| Formula | Symmetry | Functional | Result |
|---|---|---|---|
| monoclinic NaBiP4O12 | P21/c, monoclinic | r2SCAN shifted to the HSE06 gap | long-wavelength refractive index 1.68; clamped-ion dielectric permittivity ε(∞) 2.83; n(589 nm) 1.70; optical anisotropy Δn in the long-wavelength limit 0.043; Δn(589 nm) 0.046; Abbe number 52 |
| Pt3AuO6 | Cmmm | r2SCAN meta-GGA | nearest-neighbour bond length d(Pt–O) 1.99 Å; nearest-neighbour bond length d(Au–O) 2.29 Å |
| orthorhombic Cs2InSb | Amm2, orthorhombic | r2SCAN+rVV10 | mean energy of the filled antimony 5s states measured from the valence band edge -8.33 eV; Sb 5p orbital occupancy per atom 4.0; mean energy of the filled antimony 5p states measured from the valence band edge -1.35 eV |
| rhombohedral AgSn2Sb | R-3m, rhombohedral | r2SCAN+rVV10 | magnitude of CQ(Sb) 61.0 MHz; highest Sb NQR frequency 18.3 MHz |
| tetragonal La2NiRh4Sn3 | P-4m2, tetragonal | r2SCAN meta-GGA | absolute local spin moment on Ni including SOC 0.57 μ_B; net spin moment μS from a spin-orbit calculation 0.69 μB per formula unit |
| monoclinic Al2RhBr8 | C2/m, monoclinic | r2SCAN+rVV10 | Bader volume averaged over Al sites 5.4 Å3; Bader volume averaged over Rh sites 16.7 Å3; Bader volume averaged over Br sites 37.4 Å3 |
| Au2PbBi | Amm2 | r2SCAN meta-GGA | Bader volume averaged over Au sites 23.8 Å3; Bader volume averaged over Pb sites 24.0 Å3; Bader volume averaged over Bi sites 25.7 Å3 |
| tetragonal La2Pd3GeSi4 | P-4m2, tetragonal | r2SCAN meta-GGA | cell volume per atom 18.6 Å3/atom |
| orthorhombic SrYCuTe3 | Pnma, orthorhombic | r2SCAN+rVV10 | Bader volume averaged over Sr sites 20.4 Å3; Bader volume averaged over Y sites 16.0 Å3; Bader volume averaged over Cu sites 16.2 Å3; Bader volume averaged over Te sites 41.3 Å3 |
| RuBrCl6 | C2/c | r2SCAN+rVV10 | separation of the two highest valence bands in the VBM spin channel 0.00 eV |
| monoclinic NaGdCoWO6 | P21, monoclinic | r2SCAN+U | Gd 5d orbital occupancy per atom 1.2; mean energy of the filled gadolinium 5d states measured from the valence band edge -3.46 eV; Gd 4f orbital occupancy per atom 7.1; mean energy of the filled gadolinium 4f states measured from the valence band edge -2.92 eV; Co 3d orbital occupancy per atom 7.1; mean energy of the filled cobalt 3d states measured from the valence band edge -2.53 eV |
| monoclinic RbSnSbTe3 | P21/m, monoclinic | r2SCAN+rVV10 | Bader volume averaged over Rb sites 30.0 Å3; Bader volume averaged over Sn sites 27.5 Å3; Bader volume averaged over Sb sites 24.6 Å3; Bader volume averaged over Te sites 46.1 Å3 |
| monoclinic Ti4IrGa | C2/m, monoclinic | r2SCAN meta-GGA | nearest-neighbour bond length d(Ti–Ir) 2.68 Å; nearest-neighbour bond length d(Ti–Ga) 2.73 Å |
| hexagonal La3Pd13B2 | P6/mmm, hexagonal | r2SCAN meta-GGA | modulus of elasticity in shear 51.8 GPa; E 138 GPa; transverse contraction ratio 0.33; mass density 9.75 g cm⁻³; hydrostatic bulk modulus 139 GPa; universal elastic anisotropy (AU) 0.28 |
| orthorhombic Ba8IrPt2Au | Cmmm, orthorhombic | r2SCAN meta-GGA | imaginary dielectric function ε2 (interband only) at 3 eV 6.0; imaginary dielectric function ε2 (interband only) at 5 eV 3.6 |
| cubic Ra2CePdO6 | Fm-3m, cubic | HSE06 hybrid DFT | computed VBM–CBM gap 3.17 eV |
| cubic FeZr6Cl15 | Im-3m, cubic | r2SCAN+rVV10 | Bader volume averaged over Fe sites 20.6 Å3; Bader volume averaged over Zr sites 13.0 Å3; Bader volume averaged over Cl sites 28.5 Å3 |
| Y6C2O3N | C2/m | r2SCAN meta-GGA | N 2p orbital occupancy per atom 4.2; N 2p-band center vs. EF (occupied states) -3.56 eV |
| orthorhombic SrCaPtZn | Amm2, orthorhombic | r2SCAN meta-GGA | DOS at the Fermi level (SOC included) 0.56 per eV per atom |
| hexagonal ZrPtP | P-6m2, hexagonal | r2SCAN meta-GGA | imaginary dielectric function ε2 (interband only) at 3 eV 16; imaginary dielectric function ε2 (interband only) at 5 eV 9.7 |
| CuPd2F11 | Ibam | HSE06 hybrid DFT | computed single-spin-channel band gap 3.74 eV |
| orthorhombic MgCr6Ge6 | Amm2, orthorhombic | r2SCAN meta-GGA | bulk modulus K 89 GPa |
| tetragonal ScPd6Au | P4/mmm, tetragonal | r2SCAN meta-GGA | DOS at the Fermi level (SOC included) 0.85 per eV per atom |
| Mg2PdAg | P4/mmm | r2SCAN meta-GGA | cell volume per atom 16.9 Å3/atom |